When SnIBr2 [C2/m] (-3% biaxial strain in the (001) plane) is calculated with mBEEF, the computed smallest direct gap is 2.495 eV.

We ran r²SCAN+D3(BJ) on C9H8BrNO2 [#2] (external pressure of 2 GPa) (remark: doubtful: the cell isn't fully relaxed) and found that its computed smallest direct gap is 1.858 eV.

When Cu2InGaS4 [#121] (external pressure of 1.5 GPa) is calculated with HSE06, the computed smallest direct gap is 1.560 eV and the hole mass (harmonic mean over directions) is 0.436 m_e.

When Ge3In2Te6 [R-3m] (on the lattice of Ge3Bi2Te6) is calculated with HSE06, the computed smallest direct gap is 0.796 eV.